[r2SCAN meta-GGA] MnCoNiSe3 (Cc): maximum atomic magnetic moment μ_max = 4.18 Bohr magnetons, saturation magnetic polarisation J_s = 0.00 T, ferromagnetic stabilization energy relative to the lowest competing magnetic order = -17.7 meV per magnetic atom
[r²SCAN+rVV10] FePbBr4 (C2/m): density = 5.34 g/cc, decomposition energy (negative if stable) = 55 meV atom⁻¹, E_coh = 3.15 eV per atom
[DFT (PBE)] ZnSO2 (I-42d): formation enthalpy = -1.21 eV per atom
[DFT (PBE)] TbZn2 (Imma) (remark: 4f moments left out): net spin moment = 0.00 μ_B/atom
[DFT (PBE)] BeTaBC (P-3m1): cell volume per atom = 8.8 Å3/atom
[r2SCAN meta-GGA] TaSCl (R3m): formation enthalpy = -1.33 eV per atom
[r²SCANh] RbLiLu2O4 (P-6m2): net spin moment = 0.00 μ_B/atom
[r²SCAN+rVV10] Cu2PtSr3As3 (P-62m): bulk modulus B = 72 GPa